Computed values

According to DFT-r2SCAN, tetragonal Cu2GeSe4 in I-42m has an imaginary part of the dielectric constant due to interband transitions at 3 eV of 2.7 and an imaginary part of the dielectric constant due to interband transitions at 5 eV of 8.9.
At the DFT-r2SCAN level, La5RhAu2N in Cmc21 shows a distance between the nearest lanthanum and nitrogen atoms of 2.27 Å, a distance between the nearest lanthanum and rhodium atoms of 2.72 Å and a distance between the nearest lanthanum and gold atoms of 3.15 Å.
According to r2SCAN+rVV10 shifted to the HSE06 gap, monoclinic C14H10Cl2N4 in C2/c has a long-wavelength limit of the optical refractive index n∞ of 1.83, an ε∞ of 3.36, a refractive index at 589 nm of 1.89, an optical anisotropy Δn in the long-wavelength limit of 0.248, a birefringence (λ = 589 nm) of 0.285 and an Abbe number of 21.
At the DFT-r2SCAN level, hexagonal Pd6Sb2As in P-62m shows a hyperbolic spectral bandwidth Δ(ħω) of 0.00 eV and a mean imaginary dielectric constant ε₂ due to interband transitions at wavelengths of 800 to 2500 nm of 26.
At the DFT-r2SCAN level, tetragonal IrPt2 in I4/mmm shows a mean imaginary dielectric constant ε₂ due to interband transitions at wavelengths of 800 to 2500 nm of 69.
According to r2SCAN+rVV10, orthorhombic KSrP in Pnma has a mh* along b of 4.7 mₑ, an a-axis hole effective mass of 6.1 mₑ and a hole effective mass along the c axis of 7.6 mₑ.
According to DFT-r2SCAN, K4GeO4 in P21/c has an effective mass of electrons of 0.46 mₑ.
At the r2SCAN+rVV10 shifted to the HSE06 gap level, tetragonal Cs4Ge3Br10 in I4/mmm shows a calculated absorption onset relative to the band gap of 0.00 eV, a photon energy at which the direct absorption coefficient reaches 10 μm⁻¹ of 2.13 eV, an absorption coefficient at 589 nm from direct transitions of 9.9 per μm and a η_max of an ideal 0.5 μm thick solar cell (direct transitions only) of 32.5 %.
According to DFT-r2SCAN, orthorhombic CaGa2O4 (calcium gallate) in Pbcm has an elastic stiffness C11 of 86.1 GPa, an elastic stiffness C12 of 19.5 GPa, an elastic stiffness C13 of 58.1 GPa, an elastic stiffness C22 of 220 GPa, an elastic stiffness C23 of 86.8 GPa and an elastic stiffness C33 of 293 GPa.
At the DFT-HSE06 level, trigonal RbCoSbF6 in P3 shows a calculated energy band gap of 4.78 eV.
According to DFT-r2SCAN, orthorhombic BaCuZn3 in Cmcm has a barium 5d density of states at the Fermi energy per eV per barium atom of 1.22, a copper 3d density of states at the Fermi energy per eV per copper atom of 0.11 and a zinc 3d density of states at the Fermi energy per eV per zinc atom of 0.009.
At the r2SCAN+rVV10 level, rhombohedral Ba4P2I in R-3m shows a distance between the nearest barium and phosphorus atoms of 3.18 Å and a distance between the nearest barium and iodine atoms of 3.67 Å.